When Bi₂S₃ (bismuth sulfide) (space group P2₁/m) is calculated with HSE06+BSE, the optical transition energy (median) is 3.370 eV.